InGaZnO4 in a low-density amorphous state at 5.24 g/cm³, O atom (bonded to 2 In and 2 Zn at 1.99 to 2.63 Å), defect-free, quenched sample 7
functional: r2SCAN with semicore states
remark: such values missed their lab check; a learned potential made the glass
¹⁷O quadrupole coupling C_Q (eQV_zz/h): 2.09 MHz

gas-phase dissociation Me2NNH2 → (CH3)2NNH + H, parent molecule: 1,1-dimethylhydrazine
functional: B2GP-PLYP-D3(BJ)//ωB97X-D3(BJ)
remark: not checked against measurements
D_0: 3.30 eV

Ge-Ge bond oxidation by aqueous peracetic acid (Ge cluster model Ge(GeH3)F2-GeH3), 3 further explicit waters, etchant at 1 mol/L, multistep oxidation
functional: PBE0-D3(BJ)/SMD//B3LYP-D4
remark: this method missed its lab check
reactant-complex free energy at 25 °C, referenced to the free reactants: 25.0 kJ/mol
Gibbs free energy change for forming the intermediate adduct from the separated reactants at 25 °C: 43.5 kJ/mol
G(TS2) − G(separated reactants) at 25 °C (TS2: Ge–O formation, Ge–Ge and O–O cleavage): 96.1 kJ/mol
G_rel of the product complex (25 °C, reference: infinitely separated reactants): -343.2 kJ/mol

ZrCl4 on Si(111) terminated by one Cl atom per surface Si atom, coverage 0.87 per nm², intact
functional: RPBE-D3//r2SCAN+rVV10
remark: not checked against measurements
ΔE_ads (negative means binding): -0.31 eV

CsCl-type RuAl(110) / C11b MoSi2(110) junction, listed from the bottom up, matched at 11:8 surface cells, strained by up to 2.1%, each crystal's close-packed rows turned from the last one's by 13°
functional: RPBE
remark: the same calculation in r2SCAN missed its lab check; an idealized interface
work of adhesion W_ad of the RuAl (lower)/MoSi2 (upper) interface: 3.13 J/m^2

Al(N(CH3)2)2(acac)* → Al(N(CH3)2)2* + acac* on the Al/Ir-terminated IrAl(110) surface, acac: acetylacetonate
functional: optB88-vdW//rev-vdW-DF2
remark: the same calculation in rev-vdW-DF2 missed its lab check; the saddle has no imaginary mode on a rigid slab; the barrier may be too low, as DFT didn't follow the whole path
reaction barrier measured from the adsorbed reactant: 0.92 eV
transition-state energy relative to the gas-phase reactant: -1.72 eV

SiBr on Si-terminated TaSi2(10-12)
functional: rev-vdW-DF2
remark: this method missed its lab check
formation energy referenced to gas-phase SiH4, HBr and H2: -1.65 eV

dehydrated a-SiO2 surface carrying free OH groups (1.4 per nm²) alongside strained, exposed Si atoms, C atom (bonded to 3 H and Si; C-Si 1.86 Å; one of 2 alike) of intact adsorbed SiMe3(OEt), coverage 0.69 per nm²
functional: HSE06 ΔSCF on r2SCAN+rVV10 geometries
remark: not checked against measurements; one small patch, and a learned potential made the glass; the surface is metastable, as it has a lower form
core-level C 1s binding-energy shift (relative to C bonded to 3 H and Si in gaseous SiMe3(OEt)): 0.82 eV

amorphous oxide of In and Ga in the atomic ratio 2:1, Ga atom (bonded to 4 O at 1.81 to 1.91 Å) (the lower in coupling of 2 such), defect-free, quenched sample 1
functional: r²SCAN
remark: such values missed their lab check; a learned potential made the glass
⁷¹Ga NMR quadrupolar coupling parameter C_Q: 19.3 MHz
quadrupolar asymmetry: 0.75

freestanding (110) film of cubic-phase CeO2 (fluorite, space group Fm-3m) with a thickness of 8 cation layers, with 1 H2O taken up on each face per 42 Å² cell
functional: r2SCAN+rVV10
remark: not checked against measurements; sensitive to the arrangement of H
avg. bond length (cation layer no. 1 from the higher-vacuum-level surface): 2.275 angstrom
avg. bond length (cation layer no. 2 from the higher-vacuum-level surface): 2.348 angstrom
avg. bond length (cation layer no. 3 from the higher-vacuum-level surface): 2.350 angstrom
avg. bond length (cation layer no. 4 from the higher-vacuum-level surface): 2.350 angstrom
avg. bond length (cation layer no. 5 from the higher-vacuum-level surface): 2.350 angstrom
avg. bond length (cation layer no. 6 from the higher-vacuum-level surface): 2.350 angstrom

gas-phase dissociative ionization e⁻ + SiCl(OMe)2 → Si(OMe)2 + Cl⁺ + 2 e⁻
functional: ωB97M-V//ωB97X-D3(BJ)
remark: not checked against measurements
thermodynamic threshold energy at 0 K: 15.58 eV

atomic Cl adsorbed on a-Ta2O5 with 4.7 OH nm⁻², coverage 0.79 per nm²
functional: r2SCAN+rVV10
remark: not checked against measurements; one small patch, and a learned potential made the glass; the surface is metastable, as it has a lower form
ΔE_ads (negative means binding): -0.96 eV
E_ads (vs. ½ Cl2): 0.35 eV

gaseous CH3CH2CH2CHOC(O)CH3
functional: ωB97M-V//ωB97X-D3(BJ)
remark: not checked against measurements
adiabatic electron affinity EA_ad: 0.56 eV

TiC (Fm-3m), (111) surface, 17.5 Å slab, relaxed in the 1×1 cell, cut between atomic planes 1.25 Å apart, with C outermost on one side and Ti on the other, on the side cut with Ti outermost, for the C atom 1.06 Å below the outermost atom
functional: r²SCAN
remark: r2SCAN probably overstates the clean faces' magnetism
outward displacement from the ideal bulk position: 0.06 angstrom
lateral displacement relative to the bulk-terminated position: 0.00 angstrom
Bader charge: -2.01 e
d_min(C-Ti): 2.058 angstrom
site-resolved magnetic moment: 0.07 μ_B

clean NiAl(110), Al atom (bonded to 3 Cl, and to Ni of the surface) of intact adsorbed AlCl3, coverage 1.08 per nm²
functional: PBEsol ΔSCF on r2SCAN+rVV10 geometries
remark: its lab check passed, but had no case like this; its calibration, in a metal, may not carry over
binding energy of the Al 2p3/2 photoemission line (zero at the Fermi level, calibrated using one measured line): 73.82 eV

the reaction Si2H6* → 2 SiH3* on Ni/Si-terminated NiSi(111) precovered with 2.6 Si per nm², 1.16 nm² cell
functional: harmonic transition-state theory on r2SCAN+rVV10//rev-vdW-DF2
remark: the same calculation in rev-vdW-DF2 missed its lab check on clean surfaces' barriers
log10(k_f/s⁻¹) at 200 °C: 4.1
log10(k_f/s⁻¹) at 300 °C: 5.2
log10(k_f/s⁻¹) at 400 °C: 5.9
log10 of the reverse rate coefficient in s⁻¹ per surface site at 300 °C, for unit coverages of the reacting species: -4.5
log10 of the reactive sticking probability at 300 °C: -6.9

(111)Si/SiO2 structure, O atom (bonded to 2 Si at 1.60 to 1.66 Å with an angle of 150°; 3.7 Å from the defect's centre; 0.9 Å into the amorphous SiO2 from the interface) at a Si dangling bond (backed by three Si, a centre of the Pb family) (charge -1; 0.3 Å into the Si from the interface) in a stack
functional: HSE06
remark: one small model of the interface
ground-state O partial charge from intrinsic atomic orbitals: -0.90 e

2H-MoS2, nitrogen–vacancy defect pair (N_S–V_S), 2H polytype, at the measured lattice, charge +1, atom: N with 3 Mo at 1.93 Å, part of the defect
functional: r²SCAN
ground-state q_Bader(N): -1.27 e

HfO2 in the orthorhombic Pbcn structure, clamped to the polar phase's (001) plane at -1% biaxial strain, in its own lowest orientation
functional: LDA
remark: not checked against measurements
computed energy gap: 4.88 eV

carbon dangling bond (C on a top-layer Si site, with three C neighbors) near the interface between SiO2 and the polar faces of 4H-SiC (model 4), 1.1 Å into the 4H-SiC from interface 1, the Si face, (0001), of 4H-SiC against SiO2
functional: HSE06
remark: one site in one model
net spin moment of the cell at charge -1: 0.00 μ_B
shortest bond length of the C atom, to C, charge state -1: 1.585 angstrom
IAO-based partial atomic charge on C at total charge -1: -0.31 e

interstitial H near the interface of HfO2/SiO2 on Si(001), 0.2 Å into the Si from interface 1, the upper (001) face of Si against SiO2, bonded to 2 Si at charge +1, bonded to 1 Si at charge -1
functional: r²SCAN
remark: one site in one model; the same calculation in HSE06 missed its lab check
Hubbard U of the defect level, U_eff, with q = 0 as the middle charge state: 0.24 eV

the aqueous conversion of [SbF2(OH)(H2O)2] (distorted square pyramidal, singlet) to [SbF2(OH)] (trigonal pyramidal, singlet), balanced by liquid water
functional: PBE0-D3(BJ)/SMD//B3LYP-D4 with no outer waters
remark: not checked against measurements
Gibbs energy change under standard-state conditions at 25 °C: -17.9 kJ/mol

tetragonal (P42/nmc) Hf0.5Zr0.5O2 with La on 6.25% of the cation sites, Ga on 6.25% of the cation sites and compensating vacancies on 3.12% of the O sites, stress-free, one quasi-random Hf14Zr14La2Ga2O62 cell
functional: r2SCAN+rVV10
remark: not checked against measurements
pseudocubic short-axis length: 5.094 angstrom
length of the middle pseudocubic axis: 5.127 angstrom
max(a_pc, b_pc, c_pc): 5.167 angstrom

an antiparallel bilayer of GaS in AbbA CbbC stacking, sites lettered from the bottom, anions in capitals
functional: rev-vdW-DF2
remark: not checked against measurements
valence band edge E_v relative to the vacuum above the top surface: -6.129 eV
conduction band edge E_c relative to the vacuum level on the upper side: -4.103 eV

amorphous Al2O3 with 7.2 F per nm², reaction Al* + 3 F* + 2 SiBr4(g) → Al vacancy + AlFBr2(g) + 2 SiFBr3(g) at a top Al atom (originally bonded to 2 O and 2 F), 1.11 nm² cell
functional: ωB97M-V//r2SCAN+rVV10
remark: r2SCAN+rVV10 missed its lab check on which materials etch; one patch of a glass that a learned potential made; the surface is metastable, as it has a lower form
total reaction energy per atom removed: 2.52 eV

gaseous ZrCl3(NHMe), name: trichloro(methylamido)zirconium
functional: ωB97M-V without VV10//ωB97X-D3(BJ)
dipole moment: 3.31 D

tetragonal AgHf2 (I4/mmm)
functional: RPBE
lattice parameter along the a axis: 3.249 angstrom
cell parameter along the c axis: 12.171 angstrom

transition state for conversion of TiF4 and HCl into TiClF3 and HF by homogeneous vapor-phase protonolysis, singlet path
functional: ωB97X-D3(BJ)
magnitude of the imaginary vibrational frequency: 500 cm^-1
sum of Hirshfeld atomic charges Σq over the fragment from reactant 1: -0.02 e

wurtzite ZnO (P63mc), tin–hydrogen defect pair (Sn_Zn–H_i), charge +1, atom: Sn with 3 O at 2.09 to 2.10 Å, part of the defect
functional: HSE06 ΔSCF on r2SCAN geometries
remark: such values missed their lab check, which had only other elements
ΔE_B(Sn 3d) relative to Sn_Zn (q = +2): -1.93 eV

surface decomposition of CH3O* to CH3* + O* on the Si termination of tetragonal-phase WSi2(112)
functional: optB88-vdW//rev-vdW-DF2
remark: the same calculation in rev-vdW-DF2 missed its lab check; the surface itself rearranges
reaction barrier measured from the adsorbed reactant: 1.93 eV

dissociative electron attachment to gas-phase BiO producing Bi⁻ and O
functional: B2GP-PLYP-D3(BJ)//ωB97X-D3(BJ)
remark: not checked against measurements
thermodynamic threshold energy at 0 K: 2.73 eV

Ga + In system (two neutral atoms in free space), lowest electronic state found, positive if the In end is positive
functional: scalar-relativistic r2SCAN
dipole moment at a separation of 0.7 Å: -1.79 D
dipole moment at a separation of 0.8 Å: -0.94 D
dipole moment at a separation of 0.9 Å: -0.14 D
dipole moment at a separation of 1 Å: -0.23 D
dipole moment at a separation of 1.1 Å: -0.37 D
dipole moment at a separation of 1.2 Å: -0.17 D